Calculations on MnRhBi [F4̄3m, No. 216] with HSE06 yield a magnetic moment per atom of 1.4 μB per atom.
With HSE06, we obtain for Fe₂Ga₂S₅ [P3̄m1, No. 164] (-1.2% [112̄0] uniaxial strain) (remark: not the ground state) a magnetic moment per atom of 0.9 μB per atom.